Within r2SCAN+D3(BJ)-ATM, an As substitutional on Se (site 1 of 2) in CuSe2Br (P2_1/c) (1 out of 16) is found to have a net μ_spin per cell of 1 μB and a maximum local spin moment of 0.185 μB.

A Ta substitutional on Hf in HZO (HfZrO4) (P-4m2) (12.5% Ta doping, +1.2% biaxial strain in the (001) plane) was studied in LDA, where its net μ_spin per cell equals 0.922 μB and its maximum local spin moment equals 0.493 μB.

A S substitutional on O in OsRuSrO6 (P312) (S doping level: 16.7%) was studied in WC, where its net μ_spin per cell equals 0.000 μB.

A Nb substitutional on Mg in trirutile Bi2MgO6 (1 out of 4) was studied in r²SCAN (remark: doubtful), where its net μ_spin per cell equals 0.000 μB and its maximum local spin moment equals 0.000 μB.

The neutral At vacancy in Tl3OAt (P6_3/mmc) (simulation box of 30 atoms) was studied in DD-r2SCANH (remark: doubtful), where its net μ_spin per cell equals 1 μB.

Ni substituting for Cr (site 2 of 2) in MnCr2SnO6 (R3) (1 in 8) was studied in r2SCAN+rVV10, where its net μ_spin per cell equals 4 μB and its maximum local spin moment equals 4.239 μB.

Within vdW-DF2, a Ru substitutional on Ta in barium metatantalate (BaTa2O6) (P-31m) (Ru doping level: 16.7%) is found to have a net μ_spin per cell of 3 μB and a maximum local spin moment of 1.934 μB.

A C substitutional on O (4-fold site) in Zr3GeO8 (I-42m) (1 out of 16) was studied in r²SCAN, where its net μ_spin per cell equals 2 μB and its maximum local spin moment equals 0.985 μB.

Within r²SCAN, an As substitutional on S (site 2 of 3) in Cd5S3Te2 (Cm) (1 out of 9) (remark: doubtful: the moment doesn't fit the electron count, so bands are partly filled on this k-mesh) is found to have a net μ_spin per cell of 0.555 μB and a maximum local spin moment of 0.146 μB.

The neutral Fr vacancy in PbFrCO3F (P-6m2) (simulation box of 28 atoms) was studied in GGA-PBEsol (remark: doubtful), where its net μ_spin per cell equals 0.293 μB and its maximum local spin moment equals 0.030 μB.

Within GGA-PBEsol, a neutral Mg vacancy in MgCd2ZnSe4 (P-42m) (32-atom cell) (remark: doubtful: the moment doesn't fit the electron count, so bands are partly filled on this k-mesh) is found to have a net μ_spin per cell of 0.643 μB and a maximum local spin moment of 0.068 μB.

Within r²SCAN, a Zn substitutional on Co in Pt3Co (Pm-3m) (1 out of 8) (remark: doubtful) is found to have a net μ_spin per cell of 19.74 μB.

A neutral As vacancy in a sheet of AsSe2 (30-atom cell) was studied in GGA-PBEsol (remark: doubtful), where its net μ_spin per cell equals 0.474 μB and its maximum local spin moment equals 0.038 μB.

Within LDA, Hf substituting for Nb (3-fold site) in Ba5Nb4O15 (P-3m1) (1 in 4) is found to have a net μ_spin per cell of 1 μB and a maximum local spin moment of 0.298 μB.

The neutral Al vacancy (site 3 of 3) in Al4Ga3BN8 (Cm) (simulation box of 32 atoms) was studied in GGA-PBEsol (remark: doubtful: the cell, or its vacuum, may be too small for this result), where its net μ_spin per cell equals 1 μB and its maximum local spin moment equals 0.348 μB.

Within N12, a N substitutional on O (site 1 of 2) in Mn2GaLiO6 (R3) (N doping level: 16.7%) is found to have a net μ_spin per cell of 5 μB and a maximum local spin moment of 2.594 μB.

Within GGA-PBEsol, the neutral N vacancy (next to 1 Cr, 4 Nb and 1 Ti) in NbTi2Cr2N5 (I4mm) (simulation box of 50 atoms) (remark: not the ground state; doubtful) is found to have a net μ_spin per cell of 21.76 μB.

Within GGA-PBEsol, a neutral Fe-on-Mo antisite in CsFeMo2O8 (P-3) (36-atom cell) (remark: not the ground state) is found to have a net μ_spin per cell of 17 μB and a maximum local spin moment of 3.746 μB.

Within r²SCAN, a S substitutional on Br in anti-K2NiF4-type K4OBr2 (1 out of 10) is found to have a net μ_spin per cell of 1 μB and a maximum local spin moment of 0.210 μB.

A Ti substitutional on Hg in tiemannite (mercury selenide) (1 out of 16) was studied in GGA-PBEsol (remark: doubtful: the moment doesn't fit the electron count, so bands are partly filled on this k-mesh), where its net μ_spin per cell equals 1.037 μB and its maximum local spin moment equals 0.677 μB.

A neutral Ca vacancy in a sheet of Sr2CaI6 (45-atom cell) was studied in LDA, where its net μ_spin per cell equals 2 μB and its maximum local spin moment equals 0.486 μB.

A vanadium substitutional on Bi (3-fold site) in laitakarite (Bi4Se3) (1 out of 16) was studied in LDA (remark: doubtful: the moment doesn't fit the electron count, so bands are partly filled on this k-mesh), where its net μ_spin per cell equals 3.198 μB and its maximum local spin moment equals 2.948 μB.

Within HLE16, the neutral Mg vacancy (site 1 of 2) in Hg2MgTe3 (P3m1) (simulation box of 48 atoms) (remark: doubtful: the moment doesn't fit the electron count, so bands are partly filled on this k-mesh) is found to have a net μ_spin per cell of 1.512 μB and a maximum local spin moment of 0.163 μB.

Bi substituting for Si in SiSSe (C2/m) (1 in 12) was studied in LDA, where its net μ_spin per cell equals 0.938 μB and its maximum local spin moment equals 0.269 μB.